crystal; system; functional; remark; result
Pca2_1 Hf0.5Zr0.5O2 (001) slab in vacuum (6 cation layers); polar axis c, Hf and Zr in alternate planes, with 1 × (O replaced by N on the positive face and O replaced by F on the negative face) per 26 Å² cell; r²SCAN+rVV10; "not checked against measurements; the k-mesh can miss a band edge"; "EA (bulk band edge, positive polar face) 3.51 eV; electron affinity E_vac − EC (bulk EC, surface with negative bound polarization charge) 3.06 eV"
slab model of the monoclinic ZrO2 (-111) surface (P21/c, free-standing, 5 cation layers); with 4 × (O replaced by NH) on each face per 44 Å² cell; r²SCAN+rVV10; "not checked against measurements; sensitive to the arrangement of H; the k-mesh can miss a band edge"; Eea relative to the bulk conduction-band edge (mean of both sides) 1.30 eV
a free-standing (111) film of 10 cation layers cut from monoclinic (P21/c) HfO2; bare; r²SCAN+rVV10; "not checked against measurements; the k-mesh can miss a band edge"; Eea relative to the bulk conduction-band edge (mean of both sides) 2.84 eV